bare a-InGaZnO4, surface In atom (bonded to 4 O, and to Cl of the adsorbate; 1.2 Å below the adsorbate-free surface's top heavy atom) beside intact adsorbed HfCl4, coverage 0.86 per nm² by r²SCAN+rVV10 (remark: one small patch, and a learned potential made the glass) -> shortest In–O bond length 1.97 angstrom, largest bonded In–O distance 2.32 angstrom, In(surface)-Cl(adsorbate) bond distance 2.58 angstrom